Calculated properties

[GGA-PBEsol] CrPt4Pd3 (I4/mmm): formation energy = -0.1 eV per atom
[r²SCAN] Hg2Rb2Cs2PAs (Pm, monoclinic): density = 4.795 g/cm³, mean distance to the nearest neighbour = 3.069 Å, lattice constant a = 6.785 Å, lattice constant b = 7.083 Å, lattice constant c = 6.965 Å, β of the conventional cell = 102.5 °
[PBEsol+DMFT] Sn5MnV2Si (C2, monoclinic), (001) biaxial strain, ε = +2.4%: calculated band gap = 0.0 eV
[vdW-DF-cx] CuCoIrTa (F-43m, cubic): formation energy = -0.3 eV per atom
[HSE] NbAg2CuS3Te (Cm, monoclinic), Cm atomic arrangement with 50% mixed pairs: density = 4.585 g/cm³, mean distance to the nearest neighbour = 2.410 Å, lattice constant a = 14.33 Å, lattice constant b = 8.512 Å, lattice constant c = 8.264 Å, β of the conventional cell = 121.1 °
[GGA-PBEsol] Pb7Ir3 (Im-3m, cubic), in the Ir3Sn7 lattice: density of states within about 0.4 eV of the Fermi level = 0.445 states/eV per atom
[GGA-PBEsol] In2Sc6ON (P4/mmm, tetragonal): formation energy = -1.4 eV per atom
[MS0] Na2HCl (P4/mmm, tetragonal): median energy of the optical transitions = 8.478 eV